We ran HSE06 on Vac_At (q = 0) (site 3 of 4) in CdAt₃ (space group C2, no. 5) (periodic cell with 32 atoms) and found that its calculated HOMO-LUMO gap is 0.977 eV, its net spin magnetisation per cell is 1 Bohr magnetons and its largest atomic spin magnetic moment is 0.113 Bohr magnetons.
When YInGaN₃ (space group P2₁, no. 4) is calculated with PBEsol, the VRH shear modulus G is 46.80 GPa, the Young's modulus (Voigt–Reuss–Hill average) is 126.4 GPa, the Hill-averaged Poisson ratio is 0.351, the longitudinal sound speed in the polycrystalline material is 5.824 km s⁻¹ and the vt (polycrystal) is 2.792 km s⁻¹.
We ran optB88-vdW+U on FeMoO₄ (space group F4̄3m, no. 216) and found that its DOS near EF (about ±0.4 eV) is 0.355 states/eV per atom, its spin polarisation of the electronic states near the Fermi level is -100 % and its largest atomic spin magnetic moment is 3.794 Bohr magnetons.
We ran PBEsol on the (100) surface of NpFe2Ge2 (space group I4/mmm) (4.0 Å film) (remark: doubtful: the result may have an error that comes from the set-up or the analysis) and found that its largest atomic spin magnetic moment is 1.247 Bohr magnetons.
When Ca₂SnTe₃ (space group P3̄m1, no. 164) is calculated with MS1 (remark: doubtful: it includes the strain energy of another functional's geometry), the ΔEf is -1.20 eV atom⁻¹.
We ran PBEsol on W4Mo5 (space group I4/mmm) and found that its bulk modulus B0 is 300 GPa.
When NiCu(001) (space group C2/m, no. 12) (3.8 Å thin film) is calculated with r2SCAN (remark: doubtful), the E_vac − EF is 4.98 eV.
We ran r2SCAN on Sn_V in WV₂O₆ (space group P4₂/mnm, no. 136) (1/8 substitution) and found that its ΔE_sub is 2.82 eV.
When Ni₈SnAs₂(001) (space group P1̄, no. 2) (12.0 Å thin film) is calculated with PBEsol, the E_vac − EF is 4.89 eV.
When a neutral La vacancy in La3RhAl3Ge2 (space group P31m) (27-atom cell) is calculated with vdW-DF2, the DOS near EF (about ±0.4 eV) is 0.448 states/eV per atom.
When Y₂Ge₅(100) (space group Pmmn, no. 59) (7.8 Å thin film) is calculated with r2SCAN, the surface energy is 0.94 J/m2.
We ran GAM on Sr₂ZnPAs (space group Cmc2₁, no. 36) and found that its directionally averaged hole effective mass (harmonic mean) is 0.333 m0.
When TaW₃S₄Se₄ (space group Pmm2, no. 25) is calculated with r2SCAN+D3(BJ), the DOS near EF (about ±0.4 eV) is 0.266 states/eV per atom.
When La₄Zn₂In (space group R3̄m, no. 166) is calculated with HSE03, the DOS near EF (about ±0.2 eV) is 0.916 states/eV per atom.
When Lu2AuCu (space group Pmc21) is calculated with HSE06, the DOS near EF (about ±0.4 eV) is 0.551 states/eV per atom.
We ran TPSSh on Vac_N (q = 0) (site 1 of 5) in In₃Al₃N₅P (space group Cm, no. 8) (periodic cell with 36 atoms) (remark: doubtful) and found that its net spin magnetisation per cell is 0.000 Bohr magnetons and its largest atomic spin magnetic moment is 0.000 Bohr magnetons.